DFT results

WS2 (dopant: Nb, doping density: 10^18.4/cm³, growth: 900 °C at anion share 0) was studied in VASP (PBEsol with hybrid band edges) (remark: an upper limit), where its decimal logarithm of the compensation charge density in cm⁻³ equals 12.